According to GGA-PBEsol, BeZn3Se2Te2 (Pmm2) has a volume of 24 Å³ per atom.